DFT results

r²SCAN+D4 gives Th₂CI₃ (space group Pbcn) a shear modulus of elasticity of 15 GPa and a Young's modulus of 37 GPa. DFT-r2SCAN predicts that CeRhCd (space group Cmcm) has a shear modulus of elasticity of 29 GPa and a Young's modulus of 78 GPa. DFT-PBEsol predicts that Sc₅In₆ (space group Immm) has a shear modulus of elasticity of 32 GPa and a Young's modulus of 84 GPa. DFT-r2SCAN gives Sc₇CrV₈O₃₂ (space group C2) a shear modulus of elasticity of 48 GPa and a Young's modulus of 130 GPa.